Simulation summary

Compound & Space group & Theory & Result \\
\hline
RbMg$_4$As$_2$P & P4/mmm, no. 123 & PBEsol, with HSE06's band energies & product of the electron mobility and the 3/2 power of the relative DOS effective mass 26 cm² V⁻¹ s⁻¹; p-type weighted mobility μ$_p$(m$_d$*/m$_0$)^(3/2) 57 cm² V⁻¹ s⁻¹; ab-plane hole mobility μ$_h$ for tetragonal, trigonal or hexagonal symmetry 12 cm² V⁻¹ s⁻¹; electron mobility μ$_n$ parallel to c (tetragonal, trigonal or hexagonal symmetry) 62 cm² V⁻¹ s⁻¹; ambipolar mobility 28.4 cm² V⁻¹ s⁻¹ \\
TbZnPO & P4/nmm, no. 129 & PBEsol, with HSE06's band energies & product of the electron mobility and the 3/2 power of the relative DOS effective mass 27 cm² V⁻¹ s⁻¹; electron mobility μ$_n$ parallel to c (tetragonal, trigonal or hexagonal symmetry) 30 cm² V⁻¹ s⁻¹ \\
MgGa$_2$SnN$_4$ & I$\bar{4}$2m, no. 121 & PBEsol, with HSE06's band energies & product of the electron mobility and the 3/2 power of the relative DOS effective mass 140 cm² V⁻¹ s⁻¹; electron mobility along the c axis 1700 cm² V⁻¹ s⁻¹ \\
RbNbO3 & P4mm & PBEsol, with HSE06's band energies & product of the electron mobility and the 3/2 power of the relative DOS effective mass 54 cm² V⁻¹ s⁻¹; electron mobility μ$_n$ parallel to c (tetragonal, trigonal or hexagonal symmetry) 0.0 cm² V⁻¹ s⁻¹; conduction-band valley factor 6.2 \\
Ag$_2$Cu$_2$TiS$_4$ & I$\bar{4}$2m, no. 121 & PBEsol, with HSE06's band energies & product of the electron mobility and the 3/2 power of the relative DOS effective mass 200 cm² V⁻¹ s⁻¹ \\
β-InSe & - & PBEsol, with HSE06's band energies & product of the electron mobility and the 3/2 power of the relative DOS effective mass 49 cm² V⁻¹ s⁻¹; electron mobility μ$_n$ parallel to c (tetragonal, trigonal or hexagonal symmetry) 1600 cm² V⁻¹ s⁻¹ \\
Li$_2$WS$_4$ & P$\bar{4}$2m, no. 111 & PBEsol, with HSE06's band energies & product of the electron mobility and the 3/2 power of the relative DOS effective mass 52 cm² V⁻¹ s⁻¹; electron mobility μ$_n$ parallel to c (tetragonal, trigonal or hexagonal symmetry) 40 cm² V⁻¹ s⁻¹ \\
YAgTe2 & P-421m & PBEsol, with HSE06's band energies & product of the electron mobility and the 3/2 power of the relative DOS effective mass 48 cm² V⁻¹ s⁻¹; p-type weighted mobility μ$_p$(m$_d$*/m$_0$)^(3/2) 31 cm² V⁻¹ s⁻¹; ab-plane hole mobility μ$_h$ for tetragonal, trigonal or hexagonal symmetry 120 cm² V⁻¹ s⁻¹; electron mobility μ$_n$ parallel to c (tetragonal, trigonal or hexagonal symmetry) 120 cm² V⁻¹ s⁻¹; ambipolar mobility 91 cm² V⁻¹ s⁻¹ \\
AgMg2InTe4 & I-42m & PBEsol, with HSE06's band energies & product of the electron mobility and the 3/2 power of the relative DOS effective mass 46 cm² V⁻¹ s⁻¹; electron mobility μ$_n$ parallel to c (tetragonal, trigonal or hexagonal symmetry) 600 cm² V⁻¹ s⁻¹ \\
Ag2BeSnS4 & I-42m & PBEsol, with HSE06's band energies & product of the electron mobility and the 3/2 power of the relative DOS effective mass 51 cm² V⁻¹ s⁻¹; electron mobility μ$_n$ parallel to c (tetragonal, trigonal or hexagonal symmetry) 360 cm² V⁻¹ s⁻¹ \\
chalcopyrite CdSiAs$_2$ & - & PBEsol, with HSE06's band energies & product of the electron mobility and the 3/2 power of the relative DOS effective mass 110 cm² V⁻¹ s⁻¹; electron mobility along the c axis 5000 cm² V⁻¹ s⁻¹ \\
AgAl$_3$As$_2$Se$_2$ & P$\bar{4}$m2, no. 115 & PBEsol, with HSE06's band energies & product of the electron mobility and the 3/2 power of the relative DOS effective mass 60 cm² V⁻¹ s⁻¹; p-type weighted mobility μ$_p$(m$_d$*/m$_0$)^(3/2) 42 cm² V⁻¹ s⁻¹; ab-plane hole mobility μ$_h$ for tetragonal, trigonal or hexagonal symmetry 58 cm² V⁻¹ s⁻¹; electron mobility μ$_n$ parallel to c (tetragonal, trigonal or hexagonal symmetry) 820 cm² V⁻¹ s⁻¹; ambipolar mobility 102 cm² V⁻¹ s⁻¹ \\
ZnBeO2 & I-42d & PBEsol, with HSE06's band energies & product of the electron mobility and the 3/2 power of the relative DOS effective mass 46 cm² V⁻¹ s⁻¹; electron mobility μ$_n$ parallel to c (tetragonal, trigonal or hexagonal symmetry) 160 cm² V⁻¹ s⁻¹ \\
CsZnP & P6$_3$/mmc, no. 194 & PBEsol, with HSE06's band energies & product of the electron mobility and the 3/2 power of the relative DOS effective mass 88 cm² V⁻¹ s⁻¹; electron mobility μ$_n$ parallel to c (tetragonal, trigonal or hexagonal symmetry) 90 cm² V⁻¹ s⁻¹ \\
LaCdSbO & P4/nmm, no. 129 & PBEsol, with HSE06's band energies & product of the electron mobility and the 3/2 power of the relative DOS effective mass 83 cm² V⁻¹ s⁻¹; electron mobility μ$_n$ parallel to c (tetragonal, trigonal or hexagonal symmetry) 41 cm² V⁻¹ s⁻¹ \\